DFT results

Task: estimate the derived from AMSET without the carriers' screening of phonons (r²SCAN's bands fitted to HSE06's, with spin-orbit coupling), and from the phonons' Boltzmann equation (r²SCAN) result for ordered Hg0.75Zn0.25S (I-42m, No. 121) (temperature: 300).
Answer: figure of merit zT at 600 K and optimal electron doping, with κl scaled from its 300 K value 0.42

Task: estimate the derived from AMSET without the carriers' screening of phonons (r²SCAN's bands fitted to HSE06's, with spin-orbit coupling), and from the phonons' Boltzmann equation (r²SCAN) result for chalcopyrite BeGeAs2.
Answer: figure of merit zT at 600 K and optimal electron doping, with κl scaled from its 300 K value 0.090

Task: estimate the derived from AMSET without the carriers' screening of phonons (r²SCAN's bands fitted to HSE06's, with spin-orbit coupling), and from the phonons' Boltzmann equation (r²SCAN) result for MgCd2ZnAs4 (P21) (temperature: 300).
Answer: figure of merit zT at 600 K and optimal electron doping, with κl scaled from its 300 K value 1.28

Task: estimate the derived from AMSET without the carriers' screening of phonons (r²SCAN's bands fitted to HSE06's, with spin-orbit coupling), and from the phonons' Boltzmann equation (r²SCAN+rVV10) result for TlCuZrSe3 (Cmcm) (temperature: 300).
Answer: figure of merit zT at 600 K and optimal electron doping, with κl scaled from its 300 K value 0.77

Q: What does derived from AMSET without the carriers' screening of phonons (r²SCAN's bands fitted to HSE06's, with spin-orbit coupling), and from the phonons' Boltzmann equation (r²SCAN+rVV10) give for alpha-HgS (P3121, No. 152) (temperature: 300)?
A: The figure of merit zT at 600 K and optimal electron doping, with κl scaled from its 300 K value is 0.39.

Q: What does derived from AMSET without the carriers' screening of phonons (r²SCAN's bands fitted to HSE06's, with spin-orbit coupling), and from the phonons' Boltzmann equation (r²SCAN+rVV10) give for Sr4BiAsO (I4mm, No. 107)?
A: The figure of merit zT at 600 K and optimal electron doping, with κl scaled from its 300 K value is 0.16.

Task: estimate the derived from AMSET without the carriers' screening of phonons (r²SCAN's bands fitted to HSE06's, with spin-orbit coupling), and from the phonons' Boltzmann equation (r²SCAN+rVV10) result for PbZrS3 (lead zirconium sulfide) (Pnma, No. 62) (temperature: 300).
Answer: figure of merit zT at 600 K and optimal electron doping, with κl scaled from its 300 K value 0.44

Task: estimate the derived from AMSET without the carriers' screening of phonons (r²SCAN's bands fitted to HSE06's, with spin-orbit coupling), and from the phonons' Boltzmann equation (r²SCAN+rVV10) result for perovskite BaZrS3.
Answer: figure of merit zT at 600 K and optimal electron doping, with κl scaled from its 300 K value 0.54

Q: What does derived from AMSET without the carriers' screening of phonons (r²SCAN's bands fitted to HSE06's, with spin-orbit coupling), and from the phonons' Boltzmann equation (r²SCAN+rVV10) give for KTlIn2Te4 (potassium thallium indium telluride) (I422, No. 97) (temperature: 300)?
A: The figure of merit zT at 600 K and optimal electron doping, with κl scaled from its 300 K value is 1.09.

Task: estimate the derived from AMSET without the carriers' screening of phonons (r²SCAN's bands fitted to HSE06's, with spin-orbit coupling), and from the phonons' Boltzmann equation (r²SCAN+rVV10) result for stannite Cu2HgSiTe4 (temperature: 300).
Answer: figure of merit zT at 600 K and optimal electron doping, with κl scaled from its 300 K value 0.82

Q: What does derived from AMSET without the carriers' screening of phonons (r²SCAN's bands fitted to HSE06's, with spin-orbit coupling), and from the phonons' Boltzmann equation (r²SCAN+rVV10) give for Zn2GeTe4 (I-4, No. 82) (temperature: 300)?
A: The figure of merit zT at 600 K and optimal electron doping, with κl scaled from its 300 K value is 0.37.

Task: estimate the derived from AMSET without the carriers' screening of phonons (r²SCAN's bands fitted to HSE06's, with spin-orbit coupling), and from the phonons' Boltzmann equation (r²SCAN) result for Cu4SnP10 (R3m) (temperature: 300).
Answer: figure of merit zT at 600 K and optimal electron doping, with κl scaled from its 300 K value 1.03